- Li3Ge [Fm-3m, #225]: DFT-PBE bulk modulus 30 GPa
- Ru3HgC [Pm-3m, #221], ε_[110] = -2%, uniaxial: DFT-PBEsol (remark: doubtful) net magnetic moment 0.00 μB/atom
- SnTeO5 [Pnma, #62]: MACE-MPA-0 (machine-learned potential) (remark: without LO-TO splitting) highest zone-center phonon frequency 852 cm-1
- cuprite Cu2O, ε_[111] = +1%, uniaxial: GW (G0W0 from PBE) calculated smallest direct gap 1.010 eV; vs measured: unstrained Cu2O (Pn-3m): band gap = 2.17 eV (300 K, direct)